DFT results

SevenNet-l3i5+D3(BJ) (machine-learned potential) run on Zn2HfSiO6 (space group R3) (remark: without LO-TO splitting) finished: highest Γ-point phonon frequency = 772 cm^-1
DFT (PBEsol) run on GaZnAsS (space group R3m) (remark: without LO-TO splitting) finished: highest Γ-point phonon frequency = 306 cm^-1
r2SCAN+D3(BJ) run on ZrSnS2Te2 (space group P3m1), -0.75% uniaxial strain along [11-20] (remark: without LO-TO splitting) finished: highest Γ-point phonon frequency = 304 cm^-1
SevenNet-0 (machine-learned potential) run on YInSe2 (yttrium indium selenide) (space group Amm2) (remark: without LO-TO splitting) finished: highest Γ-point phonon frequency = 141 cm^-1